Computed values

CoRh$_2$MgC in P4/mmm, #123
functional: PBEsol
C$_{13}$: 112.8 GPa
C$_{33}$: 355.6 GPa
C$_{44}$: 92.54 GPa
largest local magnetic moment (spin contribution): 0.638 Bohr magnetons
Hill-averaged Poisson ratio: 0.277
v$_L$ (polycrystal): 6.605 km/s

HfZrSnS3Se3 in Cm
functional: rev-vdW-DF2
median optical excitation energy: 3.068 eV